Computed values

ZnMoN2 (space group P-6m2, no. 187); SCAN+rVV10 (remark: doubtful: it includes the strain energy of another functional's geometry); energy relative to the P63/mmc ordering 342.3 meV/atom
ordered Hf0.5Zr0.5C (space group P3m1, no. 156); WC (remark: doubtful: it includes the strain energy of another functional's geometry); energy relative to the P63/mmc ordering 8.195 meV/atom
Lu2AsTe (space group P3m1, no. 156); HISS+SOC (remark: doubtful: it includes the strain energy of another functional's geometry); energy relative to the P63/mmc ordering 56.32 meV/atom
VMoP2 (space group P3m1, no. 156); MS2 (remark: doubtful: it includes the strain energy of another functional's geometry); energy relative to the P63/mmc ordering 44.78 meV/atom
ScNbN2 (space group P3m1, no. 156); revTPSS (remark: doubtful: it includes the strain energy of another functional's geometry); energy relative to the P63/mmc ordering 231.0 meV/atom